First-principles data

compound	case	theory	remark	result
amorphous Ga-Zn-O with Ga:Zn = 5:1	Ga atom (bonded to 5 O; 3.49 Å from the defect) at an O vacancy with one H 2.1 Å away (charge -1; as H on metal; the missing O was bonded to 3 Ga; the metals nearest to the vacant site are Ga at 1.5 Å, Ga at 1.7 Å, Ga at 2.5 Å, Ga at 3.5 Å and Zn at 3.5 Å)	LAK on r2SCAN geometries	such values missed their lab check; a learned potential made the glass; metals trap two of the electrons; the sign means little, as η is near 1	⁷¹Ga quadrupole coupling constant (C_Q) -11.3 MHz
amorphous In-Ga-O with In:Ga = 1:5	Ga atom (bonded to 4 O; 3.93 Å from the defect) at an O vacancy holding one H (charge -1; as H on metal; the missing O was bonded to 1 In and 2 Ga; nearest metals In at 1.9 Å, Ga at 2.0 Å, Ga at 2.8 Å, Ga at 3.5 Å and Ga at 3.6 Å)	HSE06 on r2SCAN geometries	such values missed their lab check; a learned potential made the glass; it may ionize in a larger cell; metals trap two of the electrons, and in HSE06 such forms are almost never as stable as charge +1	⁷¹Ga quadrupole coupling constant (C_Q) -16.3 MHz
amorphous Ga-Zn oxide (Ga:Zn = 2:1)	Ga atom (neighbours O at 1.89, 1.91, 1.92, 1.99 and 2.10 Å; nearest metal Zn at 2.73 Å; 3.94 Å from the defect) at an O vacancy (charge +2; the missing O was bonded to 2 Ga and 1 Zn; nearest metals Ga at 1.9 Å, Ga at 2.0 Å, Zn at 2.0 Å, Zn at 3.2 Å and Ga at 3.3 Å)	LAK on r2SCAN geometries	such values missed their lab check; a learned potential made the glass; includes a lasting rearrangement of the glass	⁷¹Ga quadrupole coupling constant (C_Q) 24.8 MHz; asymmetry ηQ of the quadrupole coupling tensor 0.51
Ga2O3 in the amorphous phase	Ga atom (bonded to 4 O at 1.84 to 1.90 Å) (the lower in coupling of 2 such), defect-free, quenched sample 7	r2SCAN with semicore states	such values missed their lab check; a learned potential made the glass; the sign means little, as η is near 1	⁷¹Ga quadrupole coupling constant (C_Q) -16.5 MHz
amorphous In-Ga-O with In:Ga = 1:2	Ga atom (bonded to 5 O; 3.14 Å from the defect) at an O vacancy holding two H (charge 0; as two H on metals; the missing O was bonded to 2 Ga; nearest metals Ga at 1.7 Å, Ga at 1.9 Å, Ga at 2.6 Å, In at 3.4 Å and In at 3.5 Å)	HSE06 on r2SCAN geometries	such values missed their lab check; a learned potential made the glass; includes a lasting rearrangement of the glass	⁷¹Ga quadrupole coupling constant (C_Q) -21.1 MHz
amorphous In-Ga-Zn-O (In:Ga:Zn = 2:3:1)	Ga atom (bonded to 4 O; 2.31 Å from the defect) at an O vacancy with one H 5.5 Å away (charge +1; as H on metal; the missing O was bonded to 1 In and 2 Ga; the metals nearest to the vacant site are Ga at 1.8 Å, Ga at 2.1 Å, In at 2.3 Å, Ga at 2.8 Å and Ga at 3.3 Å)	HSE06 on r2SCAN geometries	such values missed their lab check; a learned potential made the glass	⁷¹Ga quadrupole coupling constant (C_Q) 14.0 MHz
amorphous In-Ga-O with In:Ga = 2:1	Ga atom (neighbours O at 1.83, 1.91 and 1.92 Å; H at 1.53 Å; nearest metal Ga at 3.16 Å; 1.53 Å from the defect) at an O vacancy with one H 4.1 Å away (charge -1; as H on metal; the missing O was bonded to 1 In and 2 Ga; the metals nearest to the vacant site are In at 1.6 Å, In at 1.6 Å, In at 2.9 Å, In at 3.2 Å and Ga at 3.5 Å)	DFT-r2SCAN	such values missed their lab check; a learned potential made the glass; metals trap two of the electrons, and in HSE06 such forms are almost never as stable as charge +1	⁷¹Ga quadrupole coupling constant (C_Q) -34.5 MHz; asymmetry ηQ of the quadrupole coupling tensor 0.23